Computed values

When Ba4Cu [I4/m] is calculated with DFT-r2SCAN, the η<sub>Q</sub>(Cu) is 0.00.
When monoclinic Mn<sub>5</sub>CaO<sub>7</sub> [P2<sub>1</sub>/m, no. 11] is calculated with r²SCAN+U, the enthalpy of formation is -2.20 eV atom⁻¹.
When p-type transport in hexagonal dipotassium hexafluorotitanate [P6<sub>3</sub>mc, no. 186] is calculated with HSE06 + spin-orbit coupling (remark: The holes are so heavy that they may hop rather than move in bands, which the calculation assumes), the thermopower at 300 K for a doping level of 1e+18 cm⁻³ is 831 uV/K, the thermopower at 300 K for a doping level of 1e+19 cm⁻³ is 632 uV/K, the thermopower at 300 K for a doping level of 1e+20 cm⁻³ is 434 uV/K and the thermopower at 300 K for a doping level of 1e+21 cm⁻³ is 239 uV/K.
When tetragonal VZnMg<sub>6</sub>O<sub>8</sub> [P4/mmm, no. 123] is calculated with DFT-r2SCAN, the minimum spin-wave velocity is 0.66 km s⁻¹.
When tetragonal GaCoPt<sub>2</sub> [I4/mmm, no. 139] is calculated with r²SCAN + spin-orbit coupling, the magnetocrystalline anisotropy constant is -2.65 MJ/m³ and the magnetocrystalline energy is -0.92 meV per magnetic atom.
We ran DFT-r2SCAN on tetragonal Y<sub>2</sub>VO<sub>8</sub>As [I-4m2, no. 119] and found that its Y root mean square displacement (1D RMSD) at 298 K is 0.066 angstrom, its V root mean square displacement (1D RMSD) at 298 K is 0.064 angstrom, its As root mean square displacement (1D RMSD) at 298 K is 0.064 angstrom and its O root mean square displacement (1D RMSD) at 298 K is 0.092 angstrom.
When tetragonal PdCrLa<sub>2</sub>As<sub>2</sub>O<sub>2</sub> [P-4m2, no. 115] is calculated with r²SCAN + spin-orbit coupling, the As orbital moment for magnetization along the c axis is 0.001 Bohr magnetons, the orbital magnetic moment of chromium with spins along the a axis is -0.003 Bohr magnetons and the orbital magnetic moment of arsenic with spins along the a axis is 0.004 Bohr magnetons.
We ran DD-RSH-CAM on the point defect v<sub>Ge</sub> in tetragonal BaGe<sub>2</sub>P<sub>2</sub> [P4<sub>2</sub>mc, no. 105] (4e Wyckoff site, (x, y, z) = (0.17, 0.5, 0.62)) and found that its (2+/+) defect level above the top of the valence band is 0.29 eV.
We ran DFT-r2SCAN on SrMgAu2Al2 [P-3m1] and found that its EFG V<sub>zz</sub> (Au) is 13.4 ×10²¹ V/m², its η<sub>Q</sub>(Au) is 0.00, its magnitude of C<sub>Q</sub>(Au) is 177 MHz and its highest Au NQR frequency is 88.3 MHz.
We ran DFT-r2SCAN on LaVGe3 [P63/mmc] and found that its Curie-Weiss temperature θ<sub>CW</sub> is -418 K.
When interstitial Sr in Sr2O(CN2) [R-3m] (in the growth that favours it most) is calculated with r²SCAN with HSE06 band edges (remark: further charges may be stable), the formation energy in the +1 charge state with the Fermi level at the valence band maximum is -0.53 eV.
When 193Ir Mössbauer spectroscopy of orthorhombic InIr<sub>2</sub>Y<sub>2</sub> [Immm, no. 71] is calculated with DFT-r2SCAN, the Ir quadrupole splitting is -3.95 mm/s, the EFG V<sub>zz</sub> (Ir) is -23.1 ×10²¹ V/m² and the η<sub>Q</sub>(Ir) is 0.83.
We ran DFT-r2SCAN on Ag2ZnSiO4 [Pc] and found that its Ag root mean square displacement (1D RMSD) at 298 K is 0.148 angstrom, its Zn root mean square displacement (1D RMSD) at 298 K is 0.106 angstrom, its Si root mean square displacement (1D RMSD) at 298 K is 0.092 angstrom and its O root mean square displacement (1D RMSD) at 298 K is 0.117 angstrom.
We ran DFT-r2SCAN on hexagonal Al<sub>3</sub>IrHf<sub>3</sub>Ge<sub>2</sub> [P-62m, no. 189] and found that its magnitude of C<sub>Q</sub>(Ir) is 67.9 MHz and its highest Ir NQR frequency is 33.9 MHz.
We ran r²SCAN+U on monoclinic VHfSi<sub>2</sub>O<sub>7</sub> [C2, no. 5] and found that its Hf root mean square displacement (1D RMSD) at 298 K is 0.057 angstrom, its V root mean square displacement (1D RMSD) at 298 K is 0.068 angstrom, its Si root mean square displacement (1D RMSD) at 298 K is 0.060 angstrom and its O root mean square displacement (1D RMSD) at 298 K is 0.084 angstrom.
We ran DFT-r2SCAN on La8CoPd2 [C2/m] and found that its magnitude of C<sub>Q</sub>(Pd) is 153 MHz and its highest Pd NQR frequency is 45.0 MHz.
When orthorhombic Ga<sub>4</sub>IrCa [Cmcm, no. 63] is calculated with DFT-r2SCAN, the EFG V<sub>zz</sub> (Ir) is 11.5 ×10²¹ V/m² and the η<sub>Q</sub>(Ir) is 0.78.
When monoclinic Mn<sub>2</sub>ScLaSi<sub>2</sub>C [Cm, no. 8] is calculated with DFT-r2SCAN, the Curie-Weiss temperature θ<sub>CW</sub> is -574 K.
When Bi on Sb's site in Ba2MgBiSb [Cmc21] (in the growth that favours it most) is calculated with r²SCAN+rVV10 with HSE06 band edges, the formation energy in the 0 charge state with the Fermi level at the valence band maximum is -0.01 eV.
When tetragonal InAu<sub>2</sub>Ca<sub>2</sub> [P4/mbm, no. 127] is calculated with DFT-r2SCAN, the EFG V<sub>zz</sub> (Au) is 24.8 ×10²¹ V/m² and the η<sub>Q</sub>(Au) is 0.30.
We ran DFT-r2SCAN on tetragonal Zn<sub>4</sub>La<sub>3</sub>Ca [P4/mmm, no. 123] and found that its Curie-Weiss temperature θ<sub>CW</sub> is 32 K.
When 193Ir Mössbauer spectroscopy of hexagonal Sn<sub>2</sub>Ga<sub>3</sub>Ir<sub>6</sub>B<sub>2</sub> [P-62m, no. 189] is calculated with DFT-r2SCAN, the Ir quadrupole splitting is -4.12 mm/s, the EFG V<sub>zz</sub> (Ir) is -24.8 ×10²¹ V/m² and the η<sub>Q</sub>(Ir) is 0.69.
When the point defect Mo<sub>V</sub> in monoclinic VSr<sub>2</sub>N<sub>3</sub> [C2/c, no. 15] (growth conditions giving the lowest defect formation energy) is calculated with r²SCAN with HSE06 band edges (remark: further charges may be stable), the defect formation energy E^f for a mid-gap Fermi level is -0.53 eV.
When hexagonal ZnS(0001)A [4H polytype] grown on CaF<sub>2</sub>(111) is calculated with r²SCAN+rVV10 with HSE06 band edges, the barrier height for holes going from ZnS to CaF<sub>2</sub> is 4.33 eV and the barrier height for electrons going from CaF<sub>2</sub> to ZnS is -1.72 eV.